{"compound": "amorphous Ga-Zn oxide (Ga:Zn = 1:2)", "system": "O atom (neighbours Ga at 1.77 Å (which has 3 O), Zn at 1.98 Å (4 O), Zn at 2.04 Å (4 O); 3.35 Å from the defect) at an O vacancy (charge +2; the missing O was bonded to 1 Ga and 2 Zn; nearest metals Zn at 1.7 Å, Ga at 2.6 Å, Zn at 3.1 Å, Zn at 3.2 Å and Ga at 3.3 Å), 1 eV broadening, energy scale calibrated to ZnO's measured peak", "method": "r²SCAN with a full core hole", "remark": "such values missed their lab check; a learned potential made the glass", "onset of the O K-edge absorption (where the cross-section reaches 0.25 Mb) [eV]": 530.85, "centroid of the O K-edge absorption (over 528 to 548 eV) [eV]": 538.14, "peak energy of the O K-edge absorption (1st of 5 peaks) [eV]": 531.4, "peak energy of the O K-edge absorption (2nd of 5 peaks) [eV]": 533.3, "peak energy of the O K-edge absorption (3rd of 5 peaks) [eV]": 535.9, "peak energy of the O K-edge absorption (4th of 5 peaks) [eV]": 542.6}
{"compound": "bare (110)-oriented RuO2 surface", "system": "ordered monolayer of the carboxylic acid C7H6O2 (R-COOH → RCOO* + H*, R = phenyl, H* on a surface anion), 3.4 molecules per nm², 2 per cell", "method": "BEEF-vdW on rev-vdW-DF2 geometries", "remark": "not checked against measurements; r2SCAN+rVV10's magnetism here may be an artefact", "work function of the uncoated surface [eV]": 5.79}
{"compound": "4H-SiC", "space_group": "P63mc", "system": "Mg on Si's site next to Ti on Si's site, in its lowest form at each charge", "method": "DD-r²SCAN", "remark": "the spin is unsure; not checked against measurements", "transition level above valence band (0/-1) [eV]": 0.80, "pressure coefficient of the transition level's height above the valence band (0/-1) [meV/GPa]": 1, "pressure coefficient of the transition level's depth below the conduction band (0/-1) [meV/GPa]": 2}
{"compound": "ScAl", "space_group": "Pm-3m", "system": "Au migration by the vacancy mechanism, on Al's site, paired with a vacancy of Al, rich limits set by the pure elements or spontaneous vacancies, ignoring other compounds", "method": "PBEsol on r²SCAN geometries", "remark": "the same calculation in r2SCAN missed its lab check; the whole cell distorts, so it may depend on the cell's size; an upper bound; diffusion in real samples may be far faster", "activation energy of diffusion with equilibrium vacancies (Sc-rich) [eV]": 3.00, "activation energy of diffusion with equilibrium vacancies (Al-rich) [eV]": 3.93}
{"compound": "cobalt at the coincidence-lattice interface between the (111) face of Cu and the (110) face of Mo", "system": "one solute atom per 1.11 nm², matched at 10:8 surface cells, rotated by 5.3°, Mo strained by 0.3% and -1.7%", "method": "DFT (r2SCAN)", "remark": "not checked against measurements; an idealized interface, with no sites tried inside the Mo; the conductor would break within itself first", "free-surface segregation energy from a substitutional site in bulk Cu (negative if bound) (solute on the Mo fracture surface) [eV]": 0.16}
{"compound": "formation of [Ce(C3H2O4)2(H2O)4]⁻ from [Ce(C3H2O4)(H2O)8]⁺ and C3H2O4²⁻ in aqueous solution with release of 4 H2O", "system": "ligand, in any protonation state: malonate", "method": "ωB97M-V/SMD//B3LYP-D4 with 12 explicit outer waters", "remark": "this method missed its lab check; the method's mean absolute error on like measurements is 2.5 log units", "log10 of the binding constant at 25 °C": 4.5, "standard Gibbs energy of reaction at 25 °C [kJ/mol]": -25.7}
{"compound": "amorphous oxide with a metal composition of In:Ga:Zn = 1:1:4", "system": "O atom (bonded to 1 In, 2 Ga and 1 Zn; 3.19 Å from the defect) at interstitial H (charge -1; as H on metal; nearest metals Zn at 1.9 Å, In at 1.9 Å, Zn at 2.2 Å, Zn at 2.5 Å and Zn at 3.2 Å)", "method": "DFT (r2SCAN)", "remark": "not checked against measurements; a learned potential made the glass; usually not the lowest form at this charge; includes a lasting rearrangement of the glass; without the cell's charged background, about 0.2 eV higher per unit of positive charge; with the core hole its sign may differ", "initial-state O 1s binding-energy shift (relative to its element's mean in the defect-free film) [eV]": 0.35, "initial-state O 1s binding-energy shift (relative to the same atom without the defect) [eV]": 0.09}
{"compound": "tungsten disilicide", "space_group": "I4/mmm, No. 139", "system": "added In atom, having taken the site of one Si, which it pushed off", "method": "DFT (r2SCAN)", "magnetic moment of In [μB]": 0, "relaxation volume [Å³]": 27.9, "shortest In-Si distance [Å]": 2.58, "shortest In-W distance [Å]": 2.69}
{"compound": "gaseous MnEt(CO)5", "system": "name: pentacarbonyl(ethyl)manganese", "method": "ωB97M-V//ωB97X-D3(BJ)", "change in the cation's energy on relaxing from the neutral's geometry [eV]": -0.49}
{"compound": "first transition state encountered when aqueous F⁻ breaks the Si-N bond of Si(OH)3-N(CH3)SiH3 (a cluster representing SiCN)", "system": "3 further explicit waters, etchant at 1 mol/L, associative path; at this point: Si-F forms", "method": "B3LYP-D4/C-PCM", "Si-N distance (bond to the leaving group) [Å]": 1.733, "magnitude of the imaginary frequency [cm-1]": 120, "Si-F distance (forming bond) [Å]": 2.147, "angle between the forming bond and the bond to the leaving group [degrees]": 78}
{"compound": "ZrN", "space_group": "Fm-3m", "system": "La migration by the vacancy mechanism, on Zr's site, paired with a vacancy of Zr", "method": "DFT (r2SCAN)", "remark": "not checked against measurements; activation energies built on it missed their lab check", "migration barrier (in all three dimensions) [eV]": 4.19, "top of the highest hop in which the guest moves (above the lowest guest-vacancy pair) [eV]": 3.20}
{"compound": "gallium(III) arsenide", "system": "Ar interstitial defect, in the lowest form on its migration path", "method": "hybrid DFT (HSE06)", "remark": "the same calculation in r2SCAN missed its lab check", "relaxation volume (charge 0) [Å³]": 27.9}